DFT results

B-doped anatase TiO2 with 2 B substituting for Ti and 1 oxygen vacancy per 8 formula units (relaxed to zero stress, lowest-energy configuration sampled, SG P1, axes as in ideal anatase, a ≤ b) was studied in PBEsol on r2SCAN+rVV10 geometries (remark: not checked against measurements; the anatase cell is probably only metastable), where its mean Born effective charge Z*aa of O equals -2.81 e, its mean Born effective charge Z*bb of O equals -2.76 e and its mean Born effective charge Z*cc of O equals -2.19 e.
Within PBEsol on r2SCAN+rVV10 geometries, anatase TiO2 with 2 Sc for Ti and 2 F for O in 8 formula units (lowest arrangement found, stress-free, space group C2/m, the ideal anatase cell's axes a ≤ b) (remark: not checked against measurements) is found to have a mean Born effective charge Z*aa of O of -2.69 e, a mean Born effective charge Z*bb of O of -3.22 e, a mean Born effective charge Z*cc of O of -2.45 e, a mean Born effective charge Z*aa of F of -2.39 e, a mean Born effective charge Z*bb of F of -0.72 e and a mean Born effective charge Z*cc of F of -1.57 e.